Compound & Space group & Method & Remark & Result \\
\hline
BaTl2Se2O8 & R-3m & DFT-HSE06 & doubtful & hole mass (harmonic mean over directions) 2.720 m_e \\
La5Bi4As & Immm & DFT-r2SCAN & - & density 7.534 g/cm³; mean distance to the nearest neighbour 3.244 Å; lattice constant a 4.623 Å; lattice constant b 6.580 Å; lattice constant c 23.26 Å; mean distance from the Bi site to its 6 nearest neighbours 3.307 Å \\